CaBi (P6₃/mmc), (101̄0)-oriented surface, 8.4-Å-thick slab / DFT (r2SCAN) (remark: doubtful) / density of electronic states g(E) within roughly 0.2 eV on either side of the Fermi level 0.252 states/eV per atom